* Mg2Mn3O8 (space group P63mc): r2SCAN+U mass per unit volume 4.28 g/cc, energy above the convex hull of competing phases 21 meV atom⁻¹
* BaBi2Nb2O9 (space group I4/mmm, no. 139): HSEsol (remark: without LO-TO splitting) highest-frequency Γ mode without LO–TO splitting 827 cm-1
* Ta2Pd3Se8 (0 1 0) surface (space group Pbam, no. 55): r2SCAN surface formation energy 0.21 J m-2
* stannite Cu2HgSiTe4 (space group I-42m, no. 121): r2SCAN, quasi-harmonic to first order average linear CTE at room temperature (r2SCAN) 10.7 ppm/°C, mean linear CTE (300–1000 K, r2SCAN) 11.2 ppm/°C, r2SCAN-calculated mean Grüneisen constant at room temperature 1.21, r2SCAN thermal pressure coefficient at room temperature 1.70 MPa/K
* Pb2TeSe (10-14) surface (space group R-3m, no. 166): r2SCAN surface formation energy 0.23 J m-2
* Cd2ZnTe3 (space group Imm2, no. 44): HSE06 theoretical band-gap energy 1.64 eV
* Li4Cr5Ti3O16 (space group Cm, no. 8): r2SCAN+U mass per unit volume 4.13 g/cc, energy above the convex hull of competing phases 31 meV atom⁻¹
* AgZn2GaS4 (space group I-42m, no. 121): Boltzmann equation in the hybrid HSE06 proportion of lattice thermal conductivity due to interband phonon tunnelling at room temperature (Boltzmann transport, HSE06) 1.88 %, κL,max/κL,min at room temperature (HSE06, BTE) 1.10, lowest principal lattice thermal conductivity (LTC) at room temperature from an HSE06 phonon BTE calculation 5.29 W/m·K, HSE06 mean relative line width of the phonon modes at room temperature from the Peierls-Boltzmann equation 1.75 %, average κL at room temperature (HSE06, BTE) 5.66 W/m·K, average lattice thermal conductivity at room temperature for a grain size of 20 nm (HSE06) 1.53 W/m·K